Simulation summary

Calculations on interstitial hydrogen near the Si2N2O/Si(001) heterointerface (0.5 Å deep in the Si from interface 1, bonds to 1 Si at charge +1 vs. 1 Si at charge -1) with HSE06 (remark: one site in one model; a metastable level; not converged with the cell's size; this method missed its lab check; includes rebonding) yield a ΔQ between the relaxed geometries of charge states 0 and -1 of 8.3 amu^½ Å.

With PBEsol, we obtain for a lone Na adatom on the H-terminated 4H-SiC(0001) surface, one H per top-layer Si (remark: the same calculation in r2SCAN+rVV10 missed its lab check on barriers) an Ed (hopping, easiest direction) of 0.093 eV.

With r2SCAN, we obtain for cleavage fracture on a (111) plane decorated with F_Si substitutional defects in cobalt disilicide (CoSi2) (space group Fm-3m) (fluorite (C1) structure, 2.05 F atoms/nm², i.e. 1 per 4 primitive cells of the cleavage plane, no net charge in the cell, fracture between atomic planes separated by 1.53 Å, both surfaces terminated by Si) an ideal work of separation (rigid, fully separated) of 2.896 J m-2.

With r2SCAN+rVV10, we obtain for a single W atom adsorbed on the Au(111) surface at a biaxial tensile strain of 1.5% (remark: not checked against measurements; the adatom is metastable, as it's lower once it enters or rearranges the surface; a lower route may have been missed) an energy barrier for the exchange mechanism with a surface atom of 0.229 eV.

Calculations on an O atom (bonded to 1 In, 1 Ga and 1 Zn at 1.84 to 2.07 Å) in In-Ga-Zn oxide (amorphous, 3:2:1 metal atomic ratio) (quenched structure 6, no defects) with LAK on r2SCAN geometries (remark: such values missed their lab check; a learned potential made the glass) yield a nuclear quadrupole coupling constant C_Q of ¹⁷O of 3.55 MHz.

With RPBE, we obtain for Ir self-diffusion along the Σ11 (113)[1-10] symmetric tilt grain boundary in fcc Ir (remark: the same calculation in r2SCAN missed its lab check) an activation energy for diffusion along [1-10] (including any defect formation energy) of 2.40 eV, an activation energy for diffusion along [33-2] (including any defect formation energy) of 3.54 eV and an activation energy in the easiest direction minus the bulk value of -1.66 eV.

With optB88-vdW//rev-vdW-DF2, we obtain for the reaction Ru(acac)3(g) + 3 Al(C2H5)3(g) → RuAl(s) + 2 Al(C2H5)2(acac)(g) + 3/4 CHCCCH(g) + 5 C2H4(g) + 2 CO(g) + 21/4 H2(g) (acac: acetylacetonate) (remark: this method missed its lab check, putting depositions too far uphill) a reaction energy (electronic) of 4.75 eV, a free energy change of the reaction at 200 °C, 1 bar of each gas of -3.77 eV, a free energy change of the reaction at 300 °C, 1 bar of each gas of -5.24 eV and a free energy change of the reaction at 400 °C, 1 bar of each gas of -6.71 eV.

With r2SCAN on r2SCAN+rVV10 geometries, we obtain for intact adsorbed (1,3-cyclohexadiene)(methylcyclopentadienyl)iridium on clean Cu(111) (surface coverage 0.67 nm⁻²) (remark: partly dissociated, with a bond stretched by over 18%) a post-adsorption work function φ of 3.77 eV.

With LAK on r2SCAN geometries, we obtain for an In atom (with a share of the trapped electrons; neighbours O at 2.11, 2.22 and 2.59 Å; nearest metal Zn at 2.64 Å; 3.1 Å from the defect) at interstitial H (charge -1; as a hydroxyl; nearest metals In at 2.6 Å, In at 2.6 Å, Ga at 2.7 Å, Ga at 2.8 Å and Ga at 3.0 Å) in In-Ga-Zn oxide (amorphous, 1:2:1 metal atomic ratio) (remark: such values missed their lab check, which had only other elements; a learned potential made the glass; metals trap two of the electrons, and in HSE06 such forms are almost never as stable as charge +1; includes a lasting rearrangement of the glass) a C_Q(¹¹⁵In) of -532 MHz and a quadrupolar asymmetry parameter ηQ of 0.69.

With r2SCAN, we obtain for the C–H complex (C_{Al}–H_{i}) in α-aluminium oxide (space group R-3c) (lowest formation energy configuration for each q) (remark: not checked against measurements) a P_min (q = 0), lowest principal value of the elastic dipole tensor Pij (P > 0 for expansion) of -3.7 eV, an intermediate eigenvalue of the elastic dipole tensor in charge state 0 (positive for lattice expansion) of -3.7 eV and a largest principal value of the elastic dipole tensor in charge state 0 (positive for lattice expansion) of 15.0 eV.

Calculations on the reaction CH3CHCHC* → CH3CCHC* + H* on Rh(100) with r2SCAN+rVV10//rev-vdW-DF2 (remark: not checked against measurements) yield a reaction energy E_rxn, non-interacting separate adsorbates of 0.03 eV.

Calculations on the N–Sc complex (NO–ScZr) in monoclinic zirconium oxide (charge -1, spin 1/2, on the O site with 4 Zr at a mean 2.21 Å, about C1 symmetry, nucleus: O with 3 Zr at 2.15 to 2.28 Å and 1 Sc at 2.20 Å, 2.69 Å from the atom with the most spin) with r2SCAN on HSE06 geometries (remark: this charge is never the stable one) yield an e²qQ/h for ¹⁷O of -1.02 MHz and a Voronoi spin population of the atom of 0.039 electrons.

Calculations on chromium disilicide (CrSi2) (space group P6_222) (C40-type, [10-10] tensile loading, transverse and shear stresses relaxed) with r2SCAN yield a volume strain εV in tension at ε = 15% of 9.2 %, a volume strain εV in tension at ε = 16.2% of 9.9 % and a volume strain εV in tension at ε = 17.5% of 10.5 %.

Calculations on a Ga atom (bonded to 5 O at 1.90 to 2.04 Å) in In-Ga-Zn oxide (amorphous, 2:1:2 metal atomic ratio) (quenched structure 7, no defects) with r2SCAN with semicore states (remark: such values missed their lab check; a learned potential made the glass) yield a ⁷¹Ga quadrupole coupling constant (C_Q) of 17.8 MHz.

Calculations on the In–Zn complex (InGa–ZnGa) in beta-gallia (charge 0, spin 1/2, on the Ga site with 4 O at a mean 1.84 Å and the Ga site with 6 O at a mean 2.00 Å, about Cs symmetry, nucleus: Ga with 4 O at 1.83 to 1.87 Å, 4.44 Å from the atom with the most spin, mean of 2 alike) with HSE06 yield a Voronoi spin population of the atom of 0.000 electrons, a p-orbital spin population in the atom's PAW sphere of 0.001 electrons and a d contribution to the site's PAW-sphere spin magnetisation of 0.001 electrons.

Calculations on the reaction 1/2 O2(g) → O(surface) on C54-TiSi2(001), restructured from the clean surface, after adsorbing 23.0 O per nm² (1.57 nm² supercell) with rev-vdW-DF2//r2SCAN+rVV10 (remark: not checked against measurements; a rebuilt layer, which a real surface needn't reach) yield a ΔEr averaged over coverage from 0 to this value of -4.16 eV and an interval-averaged reaction energy (coverage from 15.3/nm² to the current coverage) of -4.23 eV.

With rev-vdW-DF2, we obtain for the band of the twist of NH2 bonded to two Si (mixed with the Mo-N stretch of N bonded to Mo and Si; one mode per cell) at the reacting site before the step N-MoF5* + NH3 → N-MoF4(NH2)* + HF (earlier: MoF6 binds at N-H and loses F as HF; one surface proton had also moved) on β-Si3N4(0001) with 6.0 NH2/nm² and 6.0 NH/nm² (1.5 nm² surface cell) (remark: not checked against measurements) an IR band intensity per simulation cell (electric field along the surface normal) of 11 km/mol.

With HSE06, we obtain for a missing O atom near the interface of noncrystalline SiO2 with the β-Ga2O3(010) surface (3.7 Å into β-Ga2O3 from interface 1, site bonded to 3 Ga) (remark: one site in one model; this method missed its lab check) an effective U for charge state +1 of -0.52 eV.

With r2SCAN on r2SCAN+rVV10 geometries, we obtain for a C atom (in C8H21HfO4; bonded to 3 H and C; C-C 1.51 Å) of reacted Hf(OEt)4 (turned into C8H21HfO4 (with H from the slab, on Ru)) on Ru(0001), with a full layer of H in fcc hollows (coverage 0.63 per nm²) (remark: other products may be lower) a Bader effective charge of carbon in the ground state of -0.05 e.

Calculations on one Br atom on free-standing graphene with a divacancy whose 4 rim atoms are replaced by N and O in turn with RPBE-D3(0) on r2SCAN+rVV10 geometries (remark: r2SCAN+rVV10 missed the one such barrier measured; bonds of the sheet break open; partly strain, at r2SCAN+rVV10's lattice constant) yield a TS energy for crossing the sheet (free-atom reference) of 1.98 eV, a relative energy at the transition state for passing through the sheet (reference ½ Br2) of 3.10 eV and an energy at the highest point of the path through the sheet, relative to an adatom on the pristine sheet of 2.79 eV.

Calculations on polar orthorhombic (Pca21) HfO2 with La on 6.25% of the cation sites and Ta on 6.25% of the cation sites ((001) film at -2% biaxial strain, one quasi-random Hf28La2Ta2O64 cell, lowest unconstrained path found for polarization reversal in 32 formula units) with HSE06 on r2SCAN+rVV10 geometries (remark: not checked against measurements) yield an activation barrier for ferroelectric switching of 36.3 meV per formula unit.

Calculations on a Ga atom (with a share of the trapped electrons; neighbours O at 1.82, 1.87 and 1.91 Å; nearest metal Ga at 2.54 Å; 1.75 Å from the defect) at an O vacancy (charge 0; the missing O was bonded to 2 Ga and 1 Zn; nearest metals Ga at 1.5 Å, Ga at 1.7 Å, Zn at 2.0 Å, Zn at 3.5 Å and Ga at 3.6 Å) in In-Ga-Zn oxide (amorphous, 1:1:2 metal atomic ratio) with r2SCAN (remark: a learned potential made the glass) yield a Δns in the atomic sphere relative to the same atom without the defect of 0.05.

Calculations on an extra Be atom in organosilicate glass (SiCOH) with CH2 as a quarter of its bridges (charge 0, mean over cells) with r2SCAN (remark: the glass is a bond-switching model; charge or spin leaves the guest in some cells) yield a QTAIM charge of Be at the transition state of migration of 1.73 e, a N↑ − N↓ at the saddle point of migration of 0.0 μB, a nearest-neighbor distance of Be at the transition state of migration of 1.35 Å and a strain energy of the glass at the transition state of migration of 6.61 eV.

With r2SCAN, we obtain for N interstitial migration in dicopper oxide (Cu2O) (space group Pn-3m) (path: the lowest for long-range travel, charge +1) (remark: not checked against measurements) an Em of 0.98 eV.